DFT results

Calculations on amorphous In0.86Mg0.14O1.43 with r2SCAN (remark: a learned potential made the glass) yield a static dielectric constant ε0 of 17.1.

Calculations on amorphous Sn0.69Zn0.31O1.69 with r2SCAN (remark: a learned potential made the glass) yield a static dielectric constant ε0 of 14.4.